* In3 Sc4 Sn1 (#25): r2SCAN average Sc Bader charge 1.46 e, average In Bader charge -1.41 e, average Sn Bader charge -1.59 e